Simulation summary

With r2SCAN+U, we obtain for Mg2FeF6 (P42/mnm) a gap slope with pressure of -1.2 meV/GPa, a calculated gap slope with log volume of 0.12 eV, a calculated least direct gap slope with log volume of 0.13 eV, a log moment slope with log volume of 0.00 and a hydrostatic bulk modulus of 107 GPa. Calculations on IrNi2Sb (P4/mmm) with r2SCAN meta-GGA yield a plasma frequency of 3.73 eV, a rms Fermi velocity of 3.92 ×10⁵ m/s, a resistivity times mean free path of 14.4 ×10⁻¹⁶ Ω m², a lowest plasma frequency of 2.75 eV, a highest plasma frequency of 4.13 eV and a resistivity times mean free path along best axis of 12.2 ×10⁻¹⁶ Ω m². Calculations on Ga3K2 (I4/mmm) with r2SCAN meta-GGA yield a r2SCAN gap without the coupling of 0.54 eV. Calculations on MnCu3O6 (Cmmm) with r2SCAN+U yield a field gradient Vzz (Mn) of 2.78 ×10²¹ V/m², a field gradient's asymmetry (Mn) of 0.85, a quadrupole coupling size (Mn) of 22.2 MHz and a highest NQR line (Mn) of 6.02 MHz.